DFT results

When a ScAlN2(010) [wurtzite (10-10)]/trigonal SiO2(10-11) junction, fit 4 is calculated with r²SCAN+rVV10, the shortest distance across is 1.71 Å.

When P21/m Nb2Se3(10-1) on P21/c Ag2SiS3(001) is calculated with r²SCAN+rVV10, the shortest distance across is 2.69 Å and the interface dipole is -0.254 eV.

When Fm-3m Ag(111) on Fd-3m MgRh2O4(111), fit 3 is calculated with r²SCAN+rVV10, the shortest distance across is 2.32 Å and the interface dipole is 0.779 eV.

When Pm-3n Nb3Ge(100) on Cmcm Ca3VN3(100) is calculated with r²SCAN+rVV10, the shortest distance across is 1.98 Å and the interface dipole is 1.98 eV.

When a VNi3(101)/B6As(10-11) junction is calculated with r²SCAN+rVV10, the shortest distance across is 1.92 Å and the interface dipole is -0.742 eV.

When a Re(0001)/VFeSb(110) junction is calculated with r²SCAN+rVV10, the shortest distance across is 2.48 Å and the interface dipole is 1.15 eV.

When an Al(100)/NaHoS2(10-14) junction is calculated with r²SCAN+rVV10, the shortest distance across is 2.46 Å and the interface dipole is 1.05 eV.

When an In(101)/BiInO3(100) junction is calculated with r²SCAN+rVV10, the shortest distance across is 2.16 Å and the interface dipole is -0.270 eV.

When a Cu(100)/hexagonal ZnS(10-10) junction, fit 3 is calculated with r²SCAN+rVV10, the shortest distance across is 2.26 Å and the interface dipole is -0.382 eV.

When an Ir(110)/CuAlS2(110) junction is calculated with r²SCAN+rVV10, the shortest distance across is 2.25 Å and the interface dipole is 0.398 eV.

We ran r²SCAN+rVV10 on I41md TaAs(101) on Pnma LaYO3(001) and found that its shortest distance across is 1.97 Å and its interface dipole is 2.31 eV.

When a Zr3Al3C5(0001)/BaSiO3(001) junction is calculated with r²SCAN+rVV10, the shortest distance across is 1.88 Å and the interface dipole is 2.69 eV.

We ran r²SCAN+rVV10 on Cmcm Zr3AlN(021) on P-1 Mg2V2O7(001) and found that its shortest distance across is 1.84 Å and its interface dipole is -0.254 eV.

When Pm-3m NbRh3(100) on I41/a CaZnF4(001) is calculated with r²SCAN+rVV10, the shortest distance across is 2.02 Å and the interface dipole is -0.443 eV.

We ran r²SCAN+rVV10 on a NbPd3(001)/Pr2O2S(01-11) junction and found that its shortest distance across is 1.98 Å and its interface dipole is 1.81 eV.

When Fm-3m Ir(111) on R-3m Ca2PI(0001), fit 2 is calculated with r²SCAN+rVV10, the shortest distance across is 2.59 Å and the interface dipole is 1.09 eV.

When P63/mmc V2GaC(0001) on Fd-3m Ge(111) is calculated with r²SCAN+rVV10, the shortest distance across is 2.48 Å and the interface dipole is -0.0217 eV.

We ran r²SCAN+rVV10 on a VN(100)/zinc-blende BN(100) junction and found that its shortest distance across is 1.51 Å and its interface dipole is -0.943 eV.

We ran r²SCAN+rVV10 on Fm-3m Co2MnGa(100) on P4/nmm LaSF(001) and found that its shortest distance across is 2.30 Å and its interface dipole is -0.202 eV.

When an Ag2F(10-10)/HfSiO4(110) junction, fit 2 is calculated with r²SCAN+rVV10, the shortest distance across is 2.03 Å and the interface dipole is -1.12 eV.

When Pnma SrHfO3(010) on Ima2 Sr2In2O5(100) is calculated with r²SCAN+rVV10, the shortest distance across is 2.05 Å and the interface dipole is -1.12 eV.

We ran r²SCAN+rVV10 on a Cu(110)/Na3OCl(110) junction and found that its shortest distance across is 1.99 Å and its interface dipole is 3.22 eV.

When a Nb5Si3(101)/AlPO4(10-10) junction is calculated with r²SCAN+rVV10, the shortest distance across is 2.06 Å.

We ran r²SCAN+rVV10 on a VB2(10-12)/cubic CdSe(110) junction and found that its shortest distance across is 2.27 Å and its interface dipole is -0.602 eV.